Computed values

When C diffusion within the Σ5 symmetric tilt grain boundary with (310) boundary plane and [001] tilt axis in fcc Au is calculated with RPBE (remark: the same calculation in r2SCAN missed its lab check), the diffusion barrier of interstitial C along [001] is 0.56 eV and the diffusion barrier of interstitial C along [1$\bar{3}$0] is 0.63 eV.